formula, symmetry, case, theory, result
antifluorite disodium selenide, "Fm3̄m, cubic", "under biaxial strain of +3% in the (001) plane, other dimensions fixed", PBE, E_strain 6.779 meV/atom; mean in-plane stress (negative in compression) 1.579 GPa
zinc-blende indium(III) phosphide, -, -0.5% uniaxial strain parallel to [111], PET-MAD-S 1.6 (machine-learned potential), E_strain 0.179 meV/atom; uniaxial stress (tension positive) -0.479 GPa